Compound, Space group, Method, Result
monoclinic intermetallic TiV6Mo3, #11, r2SCAN meta-GGA, number of electrons in occupied 3d states per Ti atom 2.9; DOS-weighted average of E − EF over occupied Ti 3d states -1.32 eV; number of electrons in occupied 3d states per V atom 3.9; DOS-weighted average of E − EF over occupied V 3d states -1.47 eV; number of electrons in occupied 4d states per Mo atom 5.4; DOS-weighted average of E − EF over occupied Mo 4d states -2.18 eV
cubic intermetallic CePtBi, #216, r2SCAN+rVV10, mean atoms-in-molecules (AIM) charge on Ce 1.54 e; mean atoms-in-molecules (AIM) charge on Pt -1.29 e; mean atoms-in-molecules (AIM) charge on Bi -0.25 e
cubic intermetallic BaRhGa, #198, r2SCAN meta-GGA, real dielectric function ε1(633 nm) 0.36; Im(ε) at 633 nm 20
rhombohedral silver technetium iodide Ag2TcI6, #148, r2SCAN+rVV10, mean atoms-in-molecules (AIM) charge on Ag 0.39 e; mean atoms-in-molecules (AIM) charge on Tc 1.01 e; mean atoms-in-molecules (AIM) charge on I -0.30 e
IrAl2, Pnma, r2SCAN meta-GGA, intensity reflection coefficient at 450 nm 39 %; intensity reflection coefficient at 550 nm 43 %; intensity reflection coefficient at 633 nm 44 %; intensity reflection coefficient at 650 nm 43 %
MnIn4SnS8, R3m, r2SCAN meta-GGA, mean atoms-in-molecules (AIM) charge on Mn 1.29 e; mean atoms-in-molecules (AIM) charge on In 1.41 e; mean atoms-in-molecules (AIM) charge on Sn 1.05 e; mean atoms-in-molecules (AIM) charge on S -1.00 e
rhombohedral cesium sodium rhodium fluoride Cs2NaRh3F12, #166, r2SCAN meta-GGA, size of the Na NMR quadrupolar coupling CQ 0.540 MHz; frequency of the uppermost Na NQR line 0.270 MHz; principal component of the electric field gradient at the rhodium site -11.9 ×10²¹ V/m²; asymmetry parameter of the electric field gradient at Rh 0.03
NaMnF3, Pnma, r2SCAN+U, size of the Mn NMR quadrupolar coupling CQ 9.14 MHz; frequency of the uppermost Mn NQR line 2.73 MHz
orthorhombic SrCuScSeS2, #63, r2SCAN shifted to the HSE06 gap, computed absorption edge offset above Eg 0.71 eV; threshold energy for direct absorption of 10 per micrometer 3.00 eV; optical absorption coefficient for vertical transitions at a wavelength of 589 nm 0.85 per μm; ideal solar cell efficiency for a 0.5 μm thick absorber with direct absorption only 14.7 %
orthorhombic NaEuTiNbO6F, #74, r2SCAN shifted to the HSE06 gap, computed absorption edge offset above Eg 0.22 eV; threshold energy for direct absorption of 10 per micrometer 3.83 eV; optical absorption coefficient for vertical transitions at a wavelength of 589 nm 0.00 per μm; ideal solar cell efficiency for a 0.5 μm thick absorber with direct absorption only 11.5 %
orthorhombic BiMnS2Cl, #62, r2SCAN meta-GGA, mean atoms-in-molecules (AIM) charge on Bi 1.39 e; mean atoms-in-molecules (AIM) charge on Mn 1.34 e; mean atoms-in-molecules (AIM) charge on S -0.99 e; mean atoms-in-molecules (AIM) charge on Cl -0.75 e
orthorhombic intermetallic Y2Rh2Ga, #71, r2SCAN meta-GGA, intensity reflection coefficient at 450 nm 45 %; intensity reflection coefficient at 550 nm 44 %; intensity reflection coefficient at 633 nm 51 %; intensity reflection coefficient at 650 nm 51 %
tetragonal CePm2PN5, #140, r2SCAN meta-GGA, DOS effective mass md* of the conduction band 26 m_e; CB effective density of states at 300 K 3.3e+21 cm⁻³; energy difference between the first and second conduction bands 0.00 eV; effective mass of a hole (m*h) 0.80 m_e; density-of-states mass md* for holes 1.3 m_e; Nv at 300 K 3.8e+19 cm⁻³
tetragonal gallium chromium molybdenum oxide GaCrMoO6, #102, r2SCAN+U, "slope of Eg versus pressure -9.2 meV/GPa; computed slope of Eg versus the natural logarithm of volume 2.03 eV; computed volume deformation potential of the minimum direct band gap 2.03 eV; normalized volume derivative of the magnetic moment, (V/M)(dM/dV) 0.24; inverse volume compressibility 221 GPa"
rhombohedral ordered Cs0.5Rb0.125K0.375H, #166, r2SCAN+rVV10, average volume per atom 26.9 A^3/atom
Li3Al2, R-3m, r2SCAN meta-GGA, C11 118 GPa; C12 13.6 GPa; C13 2.0 GPa; C33 89.1 GPa; C44 30.2 GPa; C14 -19.7 GPa